Simulation summary

Q: What does DD-PBE0 on HSE06 geometries give for O-site N paired with a vacant Mg site (N_O–Va_Mg) in MgO in Fm-3m (charge +1, spin 1, about Cs symmetry, nucleus: Mg with 6 O at 2.03 to 2.26 Å, 2.81 Å from the atom with the most spin, mean of 2 alike)?
A: The ²⁵Mg NQCC is 6.60 MHz and the local spin population from Voronoi analysis is 0.005 electrons.